Calculated properties

compound; symmetry; system; method; substitution energy [eV]
WMoAl10; P312; Ge substituting for Al (site 5 of 5), 1 in 40; GGA-PBE; 0.57